Calculated properties

- (100) tetragonal ZrOS surface in P4/nmm, 9.0 Å thin film: PBEsol0 calculated E_gap 3.14 eV